rhombohedral Co4NiCu2 in R3m, no. 160 was studied in DFT (LDA), where its density of states N(E) averaged over approximately EF ± 0.4 eV equals 1.130 states/eV per atom, its spin polarisation in the vicinity of the Fermi level equals -58.59 % and its largest single-site spin moment (m_max) equals 1.580 μ_B.

orthorhombic NbMoSi in Pnma, no. 62 was studied in vdW-DF-cx, where its density of states N(E) averaged over approximately EF ± 0.4 eV equals 0.684 states/eV per atom.

Within r2SCAN+D3(BJ), a Ga-for-vanadium substitution (Ga_V) in 1T-VS2 (1 in 9) is found to have a density of states N(E) averaged over approximately EF ± 0.4 eV of 0.482 states/eV per atom, a spin polarisation in the vicinity of the Fermi level of 71.59 %, a total spin magnetic moment of the cell of 7.099 μ_B and a largest single-site spin moment (m_max) of 1.131 μ_B.

Within DFT-HSE06, a neutral vacant Sc site (Va_Sc) (next to 3 In, 2 Sc and 3 Te) in hexagonal Sc10In3Te3 in P-62m, no. 189 (32-atom cell) is found to have a density of states N(E) averaged over approximately EF ± 0.4 eV of 0.521 states/eV per atom.